Relaxed structures from a DFT study of interstitial C near the interface of Al2O3 on 4H-SiC(0001)

They can include metastable forms and reference structures, such as a clean host or a free molecule. Learned potentials proposed many of the starting structures, and made any amorphous part.

A periodic cell (Al50C76H4O81Si75), relaxed in HSE06:
286
Lattice="11.0974 0 0 -0.4268 11.0892 0 0.2194 0.2714 24.2736" pbc="T T T"
C 8.167 0.778 0.116
C 10.317 3.064 0.219
C 7.306 3.728 0.207
C 4.274 4.42 0.17
C 6.476 6.638 0.22
C 0.426 8.188 0.199
C 8.668 8.893 0.249
C 5.575 9.608 0.176
C 0.047 0.072 0.277
C 5.167 1.502 0.308
C 3.421 7.498 0.267
C 2.578 10.462 0.26
C 2.205 2.319 0.36
C 1.282 5.218 0.358
C 9.453 5.961 0.419
Si 6.476 0.248 0.796
Si 8.599 2.504 0.784
Si 5.601 3.254 0.837
Si 4.731 6.174 0.76
Si 6.885 8.384 0.785
Si 8.992 10.664 0.847
Si 0.452 1.823 0.873
Si 7.724 5.432 0.895
Si 1.695 6.998 0.857
Si 3.911 9.194 0.893
Si 0.865 9.882 0.872
Si 3.482 1.056 0.971
Si 2.628 4.039 0.989
Si 10.699 4.725 1.046
Si 9.906 7.683 0.983
C 6.468 0.287 2.712
C 8.599 2.512 2.714
C 5.602 3.261 2.739
C 4.734 6.215 2.694
C 6.905 8.428 2.701
C 9.021 10.658 2.743
C 3.472 1.049 2.814
C 0.49 1.794 2.766
C 2.616 4.016 2.833
C 7.731 5.461 2.779
C 1.749 6.958 2.762
C 9.88 7.696 2.834
C 3.888 9.195 2.765
C 0.913 9.914 2.762
C 10.717 4.733 2.875
Si 6.892 2.02 3.35
Si 5.186 7.938 3.342
Si 1.755 0.548 3.401
Si 9.868 1.294 3.378
Si 3.913 2.783 3.417
Si 0.91 3.504 3.446
Si 8.996 4.226 3.42
Si 6.018 4.989 3.376
Si 3.047 5.751 3.4
Si 0.062 6.47 3.448
Si 8.159 7.194 3.393
Si 2.186 8.682 3.396
Si 10.299 9.432 3.402
Si 7.316 10.153 3.361
Si 4.345 10.902 3.396
C 5.188 7.944 5.248
C 1.766 0.553 5.287
C 9.875 1.3 5.276
C 6.888 2.031 5.255
C 3.91 2.781 5.295
C 0.918 3.511 5.319
C 9.014 4.244 5.304
C 6.027 4.997 5.274
C 3.053 5.741 5.291
C 0.066 6.472 5.322
C 8.165 7.207 5.282
C 2.197 8.684 5.287
C 10.305 9.437 5.288
C 7.316 10.16 5.258
C 4.336 10.905 5.279
Si 6.47 0.307 5.891
Si 3.48 1.053 5.894
Si 0.488 1.785 5.912
Si 8.586 2.522 5.909
Si 5.621 3.272 5.901
Si 2.629 4.014 5.92
Si 10.727 4.745 5.929
Si 7.737 5.486 5.91
Si 4.758 6.231 5.908
Si 1.776 6.963 5.928
Si 9.872 7.709 5.908
Si 6.889 8.441 5.897
Si 3.913 9.174 5.894
Si 0.917 9.915 5.91
Si 9.017 10.663 5.895
C 6.468 0.313 7.773
C 3.487 1.063 7.768
C 0.496 1.792 7.788
C 8.586 2.528 7.795
C 5.629 3.283 7.788
C 2.632 4.013 7.804
C 10.731 4.752 7.81
C 7.752 5.497 7.792
C 4.762 6.236 7.798
C 1.782 6.954 7.81
C 9.874 7.715 7.783
C 6.893 8.447 7.784
C 3.92 9.179 7.782
C 0.926 9.909 7.798
C 9.019 10.667 7.777
Si 8.163 0.801 8.421
Si 5.198 1.554 8.398
Si 2.211 2.285 8.418
Si 10.297 3.019 8.409
Si 7.33 3.788 8.44
Si 4.344 4.508 8.423
Si 1.345 5.231 8.448
Si 9.453 6.002 8.439
Si 6.474 6.723 8.431
Si 3.483 7.466 8.445
Si 0.484 8.163 8.417
Si 8.597 8.944 8.424
Si 5.626 9.682 8.427
Si 2.654 10.429 8.384
Si 10.729 11.155 8.39
C 8.157 0.799 10.322
C 5.204 1.572 10.268
C 2.22 2.289 10.324
C 10.287 3.01 10.276
C 4.345 4.506 10.318
C 9.47 6.028 10.319
C 6.479 6.724 10.307
C 0.493 8.135 10.308
C 8.596 8.958 10.308
C 5.634 9.693 10.321
C 2.679 10.45 10.261
C 10.74 11.147 10.267
C 7.344 3.814 10.358
C 1.343 5.211 10.355
C 3.478 7.475 10.355
Si 0.953 9.885 10.703
Si 3.516 1.083 10.924
Si 0.49 1.793 10.871
Si 8.586 2.521 10.882
Si 5.642 3.286 10.9
Si 2.643 4.007 10.925
Si 10.693 4.737 10.932
Si 4.784 6.241 10.928
Si 3.938 9.215 10.929
Si 9.034 10.67 10.906
Si 6.442 0.332 10.958
Si 7.791 5.566 11.012
Si 1.781 6.918 10.975
Si 9.865 7.753 10.983
Si 6.888 8.442 10.963
H 0.458 1.843 12.334
H 4.77 6.202 12.417
O 8.473 2.435 12.546
O 10.538 4.647 12.511
O 3.94 9.399 12.55
C 1.252 9.743 12.505
O 6.258 0.466 12.603
O 3.676 1.187 12.598
O 5.632 3.207 12.573
O 2.794 3.993 12.607
O 7.952 5.751 12.639
O 1.856 6.783 12.641
O 9.738 7.978 12.643
O 6.886 8.304 12.559
O 9.138 10.746 12.557
O 0.963 10.834 13.057
Al 4.058 2.903 13.511
Al 4.314 10.891 13.49
Al 7.997 7.382 13.558
Al 6.9 2.283 13.684
Al 9.371 4.028 13.668
Al 9.536 1.037 13.808
Al 1.984 8.354 13.794
Al 2.53 5.35 13.927
Al 9.903 9.455 13.861
O 10.354 2.575 14.144
O 7.729 3.72 14.548
O 7.929 1.014 14.612
O 5.099 1.878 14.598
O 8.463 8.874 14.647
O 3.926 4.346 14.719
O 2.75 9.995 14.666
O 10.224 11.056 14.692
O 2.843 7 14.76
O 0.367 8.793 14.76
Al 0.998 10.962 14.888
O 1.963 1.573 15.024
O 1.254 4.49 14.971
Al 0.698 2.742 15.118
O 9.751 5.156 15.056
O 7.586 6.743 15.249
O 5.154 10.479 15.168
Al 7.932 5.064 15.71
Al 6.689 11.169 15.813
Al 0.118 5.437 15.98
Al 3.818 9.57 16.078
Al 4.717 1.312 16.225
Al 8.057 8.32 16.273
Al 4.418 4.34 16.41
Al 2.811 7.117 16.516
O 0.923 6.867 16.581
Al 0.332 8.591 16.632
O 10.91 2.361 16.674
O 6.206 4.33 16.744
O 0.564 10.577 16.657
O 4.517 7.959 16.826
O 6.372 1.362 16.896
O 2.292 8.816 16.902
O 7.328 9.985 16.938
O 4.028 2.721 17.118
O 9.65 8.418 17.148
O 3.47 11.067 17.063
O 8.857 5.023 17.318
O 3.224 5.484 17.269
Al 0.201 0.875 17.529
O 0.324 4.677 17.642
Al 6.818 2.915 17.698
O 7.249 7.401 17.733
Al 10.006 3.54 17.777
Al 1.91 10.4 17.865
O 8.496 2.592 18.097
Al 5.589 7.746 18.226
O 1.806 1.056 18.364
Al 1.86 5.113 18.425
Al 8.61 6.428 18.362
O 9.631 11.205 18.549
Al 3.246 2.061 18.555
O 0.54 9 18.639
Al 7.09 10.283 18.712
O 5.512 9.444 18.907
Al 9.864 9.023 18.985
O 2.352 3.505 19.196
O 10.578 2.628 19.281
Al 9.128 1.437 19.405
O 6.133 3.433 19.36
O 9.785 7.196 19.416
O 2.652 9.973 19.379
O 4.568 1.16 19.486
O 5.331 6.425 19.525
O 7.337 0.784 19.567
O 8.165 9.271 19.627
O 1.682 6.391 19.679
Al 4.272 10.443 19.671
O 8.103 5.474 19.772
Al 1.754 8.382 19.842
Al 6.446 5.083 19.953
Al 0.984 2.805 20.117
Al 5.899 2.018 20.452
O 3.356 8.094 20.607
Al 9.411 6.258 20.924
O 1.5 1.339 21.043
O 10.191 9.663 20.961
Al 4.409 6.867 21.071
O 9.597 1.116 21.202
O 0.681 4.151 21.201
Al 1.497 5.783 21.424
Al 8.501 9.162 21.421
O 4.494 10.295 21.433
O 1.353 9.055 21.528
Al 10.711 11.319 21.49
O 4.413 2.53 21.609
O 3.412 5.445 21.608
O 11.009 6.816 21.724
O 8.272 7.372 21.717
O 7.193 2.318 21.788
O 6.429 5.119 21.788
O 5.719 7.849 21.85
O 9.239 4.671 22.012
Al 3.01 9.31 22.034
O 7.251 10.332 21.974
Al 2.97 1.425 22.121
Al 8.242 0.918 22.378
Al 7.65 3.933 22.516
Al -0.024 8.497 22.524
Al 5.732 9.568 22.487
Al 3.94 4.042 22.616
Al 6.874 6.759 22.569
Al 10.834 4.201 22.736
O 2.748 10.947 23.034
O 0.377 0.33 23.139
O 3.535 8.044 23.129
O 9.349 9.122 23.127
O 2.602 2.801 23.179
O 1.218 5.254 23.223
H 5.361 1.77 23.488
H 9.724 6.28 23.605

A periodic cell (Al50C76H4O81Si75, charge -1, net moment 1 μB), relaxed in HSE06:
286
Lattice="11.0974 0 0 -0.4268 11.0892 0 0.2194 0.2714 24.2736" pbc="T T T"
C 8.186 0.768 0.123
C 10.333 3.052 0.208
C 7.324 3.718 0.208
C 4.294 4.412 0.174
C 6.494 6.629 0.22
C 0.44 8.183 0.198
C 8.682 8.882 0.242
C 5.593 9.598 0.183
C 0.062 0.055 0.276
C 5.185 1.485 0.31
C 3.429 7.49 0.261
C 2.59 10.457 0.27
C 2.227 2.313 0.359
C 1.294 5.21 0.362
C 9.469 5.948 0.419
Si 6.495 0.233 0.8
Si 8.616 2.489 0.782
Si 5.618 3.239 0.832
Si 4.747 6.163 0.752
Si 6.902 8.371 0.786
Si 9.007 10.648 0.849
Si 0.47 1.808 0.858
Si 7.74 5.418 0.892
Si 1.706 6.988 0.858
Si 3.927 9.18 0.892
Si 0.881 9.867 0.88
Si 3.5 1.044 0.975
Si 2.646 4.027 0.988
Si 10.714 4.707 1.043
Si 9.921 7.669 0.975
C 6.485 0.256 2.718
C 8.616 2.479 2.715
C 5.618 3.228 2.737
C 4.749 6.188 2.692
C 6.921 8.399 2.707
C 9.036 10.623 2.748
C 3.488 1.018 2.817
C 0.505 1.758 2.759
C 2.631 3.986 2.834
C 7.747 5.431 2.778
C 1.764 6.928 2.764
C 9.896 7.665 2.832
C 3.904 9.165 2.768
C 0.928 9.883 2.77
C 10.732 4.698 2.874
Si 5.203 7.907 3.346
Si 1.772 0.515 3.403
Si 9.885 1.257 3.38
Si 6.908 1.986 3.351
Si 3.928 2.748 3.418
Si 0.926 3.465 3.442
Si 9.011 4.19 3.417
Si 6.033 4.954 3.37
Si 3.062 5.718 3.399
Si 0.076 6.436 3.446
Si 8.176 7.162 3.395
Si 2.203 8.649 3.4
Si 10.314 9.398 3.408
Si 7.333 10.119 3.37
Si 4.361 10.87 3.4
C 1.783 0.502 5.29
C 9.893 1.245 5.281
C 6.904 1.979 5.257
C 3.924 2.725 5.296
C 0.934 3.453 5.316
C 9.028 4.19 5.299
C 6.042 4.943 5.265
C 3.069 5.69 5.288
C 0.081 6.421 5.32
C 8.183 7.158 5.286
C 5.205 7.897 5.257
C 2.214 8.636 5.292
C 10.322 9.387 5.295
C 7.335 10.111 5.271
C 4.352 10.857 5.284
Si 6.485 0.254 5.901
Si 3.494 0.996 5.908
Si 0.504 1.725 5.921
Si 8.602 2.465 5.908
Si 5.633 3.217 5.899
Si 2.646 3.957 5.916
Si 10.743 4.687 5.919
Si 7.751 5.43 5.902
Si 4.777 6.175 5.903
Si 1.792 6.91 5.926
Si 9.891 7.657 5.915
Si 6.909 8.39 5.908
Si 3.928 9.129 5.904
Si 0.934 9.865 5.919
Si 9.038 10.608 5.916
C 6.482 0.244 7.784
C 3.496 0.986 7.786
C 0.511 1.71 7.801
C 8.601 2.455 7.791
C 5.636 3.209 7.781
C 2.65 3.94 7.796
C 10.748 4.675 7.793
C 7.764 5.424 7.78
C 4.785 6.162 7.786
C 1.802 6.887 7.803
C 9.902 7.648 7.791
C 6.918 8.382 7.798
C 3.933 9.125 7.79
C 0.942 9.845 7.801
C 9.042 10.596 7.808
Si 8.174 0.729 8.435
Si 5.206 1.482 8.412
Si 2.223 2.215 8.426
Si 10.314 2.94 8.403
Si 7.333 3.707 8.425
Si 4.359 4.434 8.428
Si 1.362 5.154 8.427
Si 9.471 5.924 8.412
Si 6.492 6.652 8.423
Si 3.516 7.4 8.421
Si 0.518 8.11 8.428
Si 5.641 9.61 8.445
Si 2.648 10.352 8.432
Si -0.338 11.068 8.438
Si 8.627 8.866 8.454
C 8.157 0.717 10.335
C 5.2 1.485 10.276
C 2.223 2.21 10.326
C 10.301 2.915 10.268
C 7.333 3.711 10.325
C 4.356 4.422 10.324
C 1.357 5.119 10.32
C 9.478 5.924 10.276
C 6.502 6.638 10.302
C 3.53 7.397 10.299
C 0.553 8.072 10.312
C 5.653 9.599 10.339
C 2.65 10.356 10.321
C -0.328 11.039 10.335
C 8.643 8.859 10.361
Si 3.512 0.996 10.93
Si 0.501 1.703 10.879
Si 8.588 2.448 10.864
Si 2.654 3.923 10.936
Si 10.706 4.648 10.9
Si 7.793 5.439 10.936
Si 4.8 6.157 10.912
Si 1.85 6.826 10.875
Si 0.969 9.786 10.941
Si 9.037 10.595 10.93
Si 6.429 0.245 10.981
Si 5.632 3.187 10.96
Si 9.949 7.621 10.982
Si 6.921 8.349 10.973
Si 3.941 9.127 10.957
H 0.479 1.717 12.359
H 4.79 6.146 12.402
O 8.497 2.44 12.528
O 10.488 4.583 12.467
O 2.047 6.702 12.504
O 6.191 0.335 12.602
O 3.59 1.08 12.592
O 5.613 3.103 12.594
O 2.745 3.916 12.612
O 7.913 5.508 12.592
O 6.974 8.175 12.575
O 3.908 9.282 12.561
O 0.959 9.538 12.564
O 9.05 10.727 12.576
C 9.896 7.606 12.933
Al 9.15 4.077 13.547
Al 7.993 7.119 13.508
Al 4.228 10.789 13.485
O -0.112 7.111 13.62
Al 1.502 8.173 13.648
Al 9.5 1.219 13.709
Al 6.718 2.295 13.819
Al 3.61 2.636 13.754
Al 2.584 5.374 13.839
Al 9.893 9.694 13.94
O 10.215 2.745 14.22
O 10.89 0.26 14.386
O 7.899 1.015 14.545
O 7.578 3.738 14.584
O 2.762 10.366 14.638
O 5.021 1.813 14.659
O 2.038 1.902 14.661
O 2.64 7.076 14.697
O 3.826 4.346 14.766
O 1.133 4.695 14.765
O 9.49 5.309 14.839
O 8.323 9.417 14.828
O 0.34 9.126 14.899
Al 1.096 11.12 14.877
Al 0.637 2.963 15.031
O 5.245 10.23 14.997
Al -0.038 5.987 15.086
O 7.563 6.903 15.233
Al 6.979 10.592 15.26
Al 7.838 5.13 15.723
Al 3.828 9.61 15.982
Al 8.014 8.393 16.327
Al 4.931 1.385 16.371
Al 4.39 4.413 16.439
O 0.73 6.894 16.436
Al 2.689 7.163 16.456
O 0.647 10.955 16.644
O 11.091 2.608 16.678
Al 0.312 8.652 16.694
O 6.209 4.504 16.782
O 4.44 7.971 16.814
O 2.23 8.908 16.796
O 7.186 9.965 16.931
O 6.483 1.572 17.039
O 3.63 11.076 17.039
O 4.06 2.794 17.141
O 9.616 8.492 17.124
O 8.903 5.113 17.23
O 3.133 5.56 17.261
Al 0.293 1.155 17.718
Al 6.932 3.074 17.746
O 7.24 7.409 17.733
Al 10.108 3.715 17.805
Al 1.998 10.574 17.777
Al 5.567 7.794 18.197
O 8.618 2.784 18.264
Al 8.682 6.499 18.325
O 1.984 1.196 18.422
O 0.271 4.739 18.381
O 9.655 11.185 18.486
Al 1.895 5.199 18.556
O 0.523 9.061 18.574
Al 3.394 2.198 18.652
Al 7.025 10.377 18.654
O 5.495 9.47 18.932
Al 9.836 9.197 18.951
O 10.8 2.34 19.165
O 2.545 3.621 19.326
O 2.638 10.036 19.31
Al 9.175 1.434 19.394
O 6.168 3.518 19.392
O 9.766 7.341 19.421
O 4.643 1.18 19.522
O 5.328 6.486 19.536
O 7.382 0.85 19.59
O 8.129 9.387 19.599
O 8.149 5.533 19.731
Al 4.258 10.447 19.7
O 1.78 6.548 19.753
Al 1.768 8.48 19.819
Al 6.483 5.173 19.954
Al 1.071 2.905 20.064
Al 5.996 2.044 20.425
O 3.416 8.246 20.601
Al 9.431 6.328 20.885
O 10.191 9.749 20.945
O 1.539 1.414 21.076
Al 4.393 6.947 21.065
O 9.626 1.194 21.211
O 0.688 4.188 21.201
Al 1.489 5.847 21.447
Al 8.503 9.209 21.374
Al 11.175 0.314 21.479
O 1.36 9.112 21.517
O 4.499 10.372 21.473
O 4.454 2.578 21.618
O 3.422 5.518 21.642
O 11.007 6.866 21.729
O 8.263 7.419 21.683
O 7.224 2.352 21.808
O 6.47 5.169 21.788
O 5.716 7.894 21.879
O 9.253 4.711 22.007
O 7.271 10.375 21.984
Al 3.026 1.467 22.113
Al 3.014 9.357 22.06
Al 8.272 0.952 22.378
Al 7.672 3.971 22.509
Al -0.024 8.559 22.513
Al 5.753 9.614 22.485
Al 3.96 4.079 22.603
Al 6.889 6.801 22.561
Al 10.838 4.211 22.72
O 3.506 8.052 23.129
O 9.35 9.112 23.117
O 2.741 10.977 23.054
O -0.071 11.335 23.14
O 2.631 2.822 23.188
O 1.214 5.271 23.228
H 5.379 1.754 23.491
H 9.742 6.268 23.605

A periodic cell (Al50C76H4O81Si75, charge -2), relaxed in HSE06:
286
Lattice="11.0974 0 0 -0.4268 11.0892 0 0.2194 0.2714 24.2736" pbc="T T T"
C 8.181 0.776 0.123
C 10.33 3.063 0.21
C 7.321 3.727 0.206
C 4.289 4.421 0.171
C 6.49 6.636 0.218
C 0.436 8.194 0.196
C 8.679 8.891 0.243
C 5.589 9.606 0.181
C 0.058 0.069 0.266
C 5.182 1.495 0.309
C 3.425 7.503 0.258
C 2.584 10.471 0.253
C 2.222 2.325 0.357
C 1.291 5.223 0.365
C 9.466 5.957 0.419
Si 6.491 0.242 0.799
Si 8.612 2.498 0.781
Si 5.615 3.248 0.829
Si 4.742 6.173 0.75
Si 6.898 8.379 0.785
Si 9.005 10.658 0.846
Si 0.467 1.818 0.86
Si 7.737 5.427 0.891
Si 1.702 7 0.857
Si 3.921 9.193 0.886
Si 0.877 9.88 0.872
Si 3.495 1.055 0.967
Si 2.642 4.038 0.989
Si 10.711 4.717 1.045
Si 9.919 7.679 0.975
C 6.483 0.263 2.716
C 8.614 2.488 2.713
C 5.615 3.237 2.735
C 4.746 6.197 2.691
C 6.919 8.406 2.705
C 9.035 10.632 2.745
C 3.484 1.026 2.812
C 0.503 1.767 2.759
C 2.628 3.995 2.834
C 7.745 5.439 2.776
C 1.761 6.938 2.764
C 9.894 7.674 2.831
C 3.9 9.175 2.764
C 0.926 9.893 2.764
C 10.73 4.707 2.874
Si 5.2 7.916 3.345
Si 1.77 0.522 3.404
Si 9.883 1.264 3.381
Si 6.905 1.994 3.35
Si 3.925 2.756 3.416
Si 0.923 3.473 3.445
Si 9.009 4.199 3.418
Si 6.03 4.963 3.37
Si 3.059 5.728 3.401
Si 0.074 6.445 3.45
Si 8.175 7.17 3.396
Si 2.2 8.659 3.401
Si 10.314 9.406 3.409
Si 7.332 10.127 3.369
Si 4.357 10.878 3.398
C 1.781 0.506 5.289
C 9.892 1.25 5.279
C 6.902 1.986 5.253
C 3.922 2.732 5.292
C 0.932 3.459 5.318
C 9.027 4.198 5.297
C 6.041 4.951 5.264
C 3.066 5.698 5.289
C 0.081 6.428 5.322
C 8.183 7.165 5.285
C 5.204 7.905 5.254
C 2.213 8.643 5.292
C 10.322 9.392 5.295
C 7.336 10.118 5.269
C 4.351 10.864 5.279
Si 6.484 0.261 5.899
Si 3.493 1.001 5.909
Si 0.503 1.729 5.925
Si 8.602 2.472 5.906
Si 5.632 3.223 5.899
Si 2.645 3.964 5.919
Si 10.741 4.694 5.925
Si 7.752 5.438 5.906
Si 4.776 6.183 5.906
Si 1.79 6.918 5.935
Si 9.891 7.664 5.924
Si 6.909 8.396 5.912
Si 3.929 9.136 5.907
Si 0.933 9.869 5.928
Si 9.039 10.613 5.921
C 6.482 0.249 7.776
C 3.496 0.99 7.782
C 0.511 1.711 7.802
C 8.602 2.461 7.782
C 5.635 3.215 7.776
C 2.65 3.945 7.794
C 10.747 4.681 7.795
C 7.767 5.43 7.779
C 4.784 6.168 7.786
C 1.801 6.894 7.811
C 9.902 7.652 7.797
C 6.919 8.386 7.797
C 3.937 9.129 7.789
C 0.943 9.845 7.808
C 9.044 10.599 7.81
Si 8.174 0.736 8.429
Si 5.207 1.486 8.41
Si 2.223 2.218 8.427
Si 10.314 2.943 8.405
Si 7.335 3.712 8.421
Si 4.358 4.44 8.43
Si 1.362 5.158 8.434
Si 9.473 5.932 8.432
Si 6.493 6.655 8.427
Si 3.517 7.407 8.431
Si 5.646 9.616 8.45
Si 2.651 10.355 8.436
Si 0.513 8.112 8.456
Si 8.627 8.867 8.467
Si -0.336 11.068 8.454
C 8.155 0.728 10.314
C 5.2 1.489 10.271
C 2.224 2.21 10.321
C 10.301 2.915 10.265
C 7.334 3.711 10.309
C 4.356 4.426 10.322
C 1.359 5.118 10.32
C 9.482 5.935 10.291
C 6.505 6.636 10.299
C 3.534 7.407 10.308
C 0.546 8.069 10.339
C 5.664 9.607 10.339
C 2.661 10.36 10.314
C 8.636 8.864 10.363
C -0.322 11.033 10.352
Si 3.514 0.996 10.926
Si 0.502 1.704 10.884
Si 8.585 2.45 10.859
Si 2.655 3.921 10.938
Si 10.704 4.652 10.906
Si 7.799 5.43 10.937
Si 4.804 6.161 10.916
Si 1.851 6.826 10.887
Si 9.025 10.601 10.926
Si 6.436 0.256 10.982
Si 5.636 3.192 10.957
Si 6.925 8.346 10.985
Si 3.956 9.142 10.969
Si 0.994 9.776 10.969
Si 9.929 7.639 11.073
H 0.492 1.729 12.361
H 4.8 6.141 12.404
O 8.478 2.438 12.522
O 10.495 4.547 12.469
O 2.074 6.668 12.505
O 6.212 0.383 12.605
O 3.591 1.083 12.584
O 5.631 3.113 12.583
O 2.745 3.899 12.611
O 7.902 5.449 12.589
O 6.971 8.135 12.579
O 3.983 9.324 12.563
O 1.111 9.542 12.578
O 8.971 10.766 12.555
C 9.867 7.771 12.968
Al 9.147 4.037 13.539
Al 8.06 7.08 13.466
Al 4.243 10.822 13.508
O -0.079 7.085 13.647
Al 9.496 1.167 13.708
Al 1.439 8.118 13.66
Al 6.729 2.271 13.786
Al 3.572 2.607 13.767
Al 2.585 5.356 13.84
Al 9.846 9.598 13.854
O 10.215 2.694 14.206
O 10.885 0.178 14.329
O 7.901 1.017 14.563
O 5.007 1.786 14.643
O 7.578 3.711 14.596
O 2.025 1.876 14.654
O 2.64 7.047 14.703
O 2.797 10.395 14.671
O 3.83 4.323 14.767
O 1.143 4.661 14.77
O 9.509 5.245 14.842
O 0.401 9.122 14.928
O 8.3 9.441 14.853
Al 1.069 11.019 14.853
Al 0.631 2.935 15.018
Al -0.03 5.97 15.039
O 5.258 10.256 15.029
O 7.606 6.875 15.216
Al 6.99 10.605 15.299
Al 7.877 5.11 15.714
Al 3.836 9.605 15.986
Al 8.012 8.375 16.297
Al 4.932 1.349 16.354
Al 4.41 4.391 16.429
O 0.738 6.837 16.466
Al 2.696 7.15 16.451
O 0.635 10.945 16.644
O 11.075 2.602 16.676
Al 0.317 8.608 16.692
O 6.228 4.492 16.794
O 4.451 7.961 16.802
O 2.24 8.887 16.823
O 6.48 1.543 17.037
O 7.181 9.942 16.959
O 4.079 2.774 17.135
O 9.608 8.431 17.129
O 3.644 11.055 17.076
O 8.977 5.119 17.244
O 3.16 5.55 17.26
Al 0.278 1.131 17.706
Al 6.916 3.049 17.741
O 7.236 7.389 17.719
Al 10.103 3.693 17.805
Al 1.993 10.575 17.767
Al 5.571 7.787 18.183
O 8.602 2.777 18.262
Al 8.7 6.523 18.309
O 1.98 1.212 18.392
O 0.356 4.549 18.539
O 9.622 11.146 18.464
Al 3.397 2.193 18.648
Al 1.949 5.199 18.56
O 0.511 9.05 18.572
Al 7.017 10.354 18.668
Al 9.828 9.197 18.94
O 5.485 9.451 18.943
O 10.767 2.263 19.16
O 2.613 3.636 19.339
O 2.612 10.056 19.323
Al 9.15 1.407 19.383
O 6.168 3.51 19.397
O 9.781 7.337 19.431
O 4.635 1.179 19.535
O 5.325 6.48 19.529
O 7.367 0.833 19.595
O 8.125 9.365 19.614
O 8.15 5.547 19.72
O 1.773 6.55 19.741
Al 4.246 10.445 19.689
Al 1.761 8.487 19.809
Al 1.015 3.033 19.94
Al 6.488 5.171 19.939
Al 5.974 2.048 20.438
O 3.412 8.249 20.588
Al 9.424 6.331 20.888
O 1.509 1.47 21.04
Al 4.392 6.951 21.049
O 10.194 9.774 20.954
O 9.596 1.197 21.209
O 0.688 4.209 21.21
Al 1.48 5.863 21.448
Al 8.509 9.217 21.382
Al 11.171 0.365 21.459
O 1.362 9.101 21.515
O 4.5 10.367 21.466
O 4.441 2.589 21.624
O 3.414 5.535 21.645
O 11.001 6.876 21.735
O 8.266 7.424 21.695
O 7.206 2.352 21.817
O 6.473 5.171 21.779
O 5.711 7.89 21.875
O 9.25 4.71 22.006
Al 3.012 9.371 22.049
O 7.265 10.371 21.991
Al 2.976 1.498 22.083
Al 8.257 0.952 22.378
Al 7.667 3.972 22.506
Al -0.029 8.578 22.505
Al 5.745 9.61 22.481
Al 3.946 4.09 22.599
Al 6.885 6.801 22.556
Al 10.841 4.214 22.72
O 2.73 11 23.035
O 0.356 0.277 23.128
O 3.508 8.076 23.129
O 9.35 9.126 23.121
O 2.614 2.841 23.188
O 1.209 5.286 23.233
H 5.37 1.762 23.489
H 9.742 6.276 23.605
